First-principles data

HSE06@PBE gives Mg4CdZnO6 (magnesium cadmium zinc oxide) [P2/m, #10] a theoretical bandgap of 4.32 eV.
optB88-vdW predicts that half-Heusler ZrPdSn has a theoretical bandgap of 0.53 eV.